Q: What does DFT-PBEsol give for the (010) CrPdAs surface [Pnma] (film thickness 7.5 Å)?
A: The density of states within about 0.2 eV of the Fermi level is 0.465 states/eV per atom, the spin polarisation near the Fermi level is 54.49 % and the largest spin moment on one atom is 3.167 μB.

Q: What does DFT-PBEsol give for the (10-10) Zr$_{3}$RuRh$_{2}$ surface [P-3m1] (film thickness 8.0 Å)?
A: The density of states within about 0.2 eV of the Fermi level is 0.717 states/eV per atom.

Task: estimate the DFT-PBEsol result for the (100) CaAuZn$_{3}$ surface [I4mm] (film thickness 6.1 Å) (remark: doubtful).
Answer: density of states within about 0.2 eV of the Fermi level 0.470 states/eV per atom

Q: What does DFT-HSE06 give for BaAg$_{2}$Al [P6$_{3}$/mmc]?
A: The density of states within about 0.2 eV of the Fermi level is 0.474 states/eV per atom.

Task: estimate the mBEEF result for the (001) Hf$_{2}$Au$_{8}$Zn surface [Immm] (film thickness 19.0 Å).
Answer: density of states within about 0.2 eV of the Fermi level 0.364 states/eV per atom

Q: What does DFT-HSE06 give for a sheet of Zr2TiMoSe8 [C2/m] (2 layers)?
A: The density of states within about 0.2 eV of the Fermi level is 0.393 states/eV per atom.

Task: estimate the DFT-PBEsol result for the (100) Ag$_{5}$Cu$_{3}$ surface [I4mm] (film thickness 7.9 Å) (remark: doubtful).
Answer: density of states within about 0.2 eV of the Fermi level 0.374 states/eV per atom

Q: What does DFT-PBEsol give for the (010) surface of ZrGe [Cmcm] (10.1 Å film)?
A: The density of states within about 0.2 eV of the Fermi level is 0.657 states/eV per atom.